{"compound": "monoclinic vanadium sesquioxide", "experiment": "ordered moment = 1.2 μB (monoclinic, for V, low-temperature insulating phase)", "method": "r2SCAN+U", "largest local moment [Bohr magnetons]": 1.46, "saturation magnetisation μ_0M_s [T]": 0.00, "magnetic energy difference ΔE = E_other − EFM (lowest-energy other order) [meV per magnetic atom]": -28}
{"compound": "tetragonal MgBeI4", "space_group": "I41/a", "method": "HSE06 hybrid DFT", "theoretical Eg [eV]": 4.42}
{"compound": "rhombohedral Ni2Cu3Zn2", "space_group": "R-3m", "method": "r2SCAN meta-GGA", "K0 [GPa]": 166}
{"compound": "cubic FeCo2Be", "space_group": "Fm-3m", "method": "DFT (PBEsol)", "net magnetization [Bohr magnetons per atom]": 1.08}
{"compound": "monoclinic YWO3N", "space_group": "Cc", "method": "r2SCAN+rVV10", "atomic volume [Å³/atom]": 12.4}
{"compound": "monoclinic GdMg8Ag", "space_group": "C2/m", "method": "r2SCAN meta-GGA", "net magnetization [Bohr magnetons per atom]": 0.00}
{"compound": "rhombohedral Na2WTcO6", "space_group": "R3", "method": "r2SCAN+rVV10", "atomic volume [Å³/atom]": 12.3}
{"compound": "tetragonal SrAgTeCl", "space_group": "P4/nmm", "method": "r2SCAN+rVV10", "E_form [eV/atom]": -1.62}
{"compound": "titanite (calcium titanium silicate)", "space_group": "C2/c", "experiment": "density = 3.53 g/cm³ (titanite, calculated from X-ray cell)", "method": "r2SCAN meta-GGA", "crystal density [g cm⁻³]": 3.54, "energy relative to competing phases [meV atom⁻¹]": -28, "cohesive energy per atom [eV/atom]": 6.53}
{"compound": "CuRhSe2", "space_group": "P-3m1", "method": "HSE06 hybrid DFT", "theoretical Eg [eV]": 0.10}
{"compound": "tetragonal AuI (gold(I) iodide)", "space_group": "P42/ncm", "method": "r2SCAN+D3", "net magnetization [Bohr magnetons per atom]": 0.00}
{"compound": "NiFeOF3", "space_group": "P-1", "method": "r2SCAN+rVV10", "largest local moment [Bohr magnetons]": 3.79, "saturation magnetisation μ_0M_s [T]": 0.54, "magnetic energy difference ΔE = E_other − EFM (lowest-energy other order) [meV per magnetic atom]": -96.8}